The (001) surface of VFe4 [Fmmm] was studied in RPBE, where its RPBE adsorption energy of O equals -0.74 eV, its RPBE adsorption energy of C equals 0.95 eV and its RPBE adsorption energy difference E_ads(C) − E_ads(O) equals 1.686 eV. Within RPBE, a (001)-oriented surface of NdMnSi (neodymium manganese silicide) [P4/nmm, #129] is found to have a RPBE adsorption energy of O of -1.49 eV, a RPBE adsorption energy of N of -1.05 eV and a RPBE adsorption energy difference E_ads(N) − E_ads(O) of 0.442 eV. A (0001)-oriented surface of hexagonal FeGe (slab: large) was studied in RPBE, where its RPBE adsorption energy of O equals 0.188 eV. A (100)-oriented surface of ordered In0.75Al0.25Sb [P-43m, #215] was studied in RPBE (remark: relaxed again to a volume 8% larger than its try's), where its RPBE adsorption energy of O equals 0.15 eV, its RPBE adsorption energy of CO equals -0.03 eV and its RPBE ΔΔE_ads (O − CO) equals 0.18 eV. Within RPBE, Hf5Ge3 [P63/mcm] (remark: −2.87 eV and −3.15 eV on other faces) is found to have a RPBE adsorption energy of O of -3.143 eV. Within RPBE, a (113)-oriented surface of Pd8Sn2As (palladium tin arsenide) [P4/mmm, #123] is found to have a RPBE adsorption energy of O of 1.43 eV, a RPBE adsorption energy of C of 3.20 eV and a RPBE adsorption energy difference E_ads(C) − E_ads(O) of 1.763 eV. Within RPBE, a (10-10)-oriented surface of Ca5Ir3O12 (calcium iridium oxide) [P-62m, #189] is found to have a RPBE adsorption energy of O of 2.377 eV, a RPBE adsorption energy of OOH of 3.33 eV and a RPBE ΔΔE_ads (O − OOH) of -0.96 eV. A (201)-oriented surface of Ti3NbC4 (titanium niobium carbide) [Cmmm, #65] was studied in RPBE, where its RPBE adsorption energy of O equals 0.39 eV. A (001)-oriented surface of Mn-Fe-Sn compound Mn2FeSn3 [Cmmm, #65] was studied in RPBE, where its RPBE adsorption energy of O equals -0.50 eV, its RPBE adsorption energy of CO equals -1.61 eV and its RPBE ΔΔE_ads (O − CO) equals 1.12 eV. Within RPBE, a (510)-oriented surface of Fe-Co compound Fe2Co13 [C2/m, #12] (slab: large) is found to have a RPBE adsorption energy of O of -0.127 eV. A (110)-oriented surface of γ-Cu5Zn8 was studied in RPBE (remark: relaxed again to a volume 9% larger than its try's), where its RPBE adsorption energy of O equals 0.41 eV. Within RPBE, a (10-12)-oriented surface of ZrBeB (zirconium beryllium boride) [P6_3/mmc, #194] (slab: large) is found to have a RPBE adsorption energy of O of -2.804 eV.